Computed values

DFT (r2SCAN) predicts that Si-site V at the Si-core Frank partial dislocation of vacancy character in hexagonal SiC (P6_3mc) (4H polytype, b = 1/4[0001], line direction ⟨11-20⟩, fault plane (0001), lowest-energy core found, one defect every 12.3 Å along the line) has a distance from V to its nearest atom (at the core, charge 0) of 1.91 Å, a Löwdin charge of V (at the core, charge 0) of 1.02 e, a Hirshfeld moment of V (at the core, charge 0) of 1.01 μB, a distance of its best site from the core's centre (charge 0) of 1.6 Å and an excess Voronoi volume of its best site in the clean core (charge 0) of 11.2 %.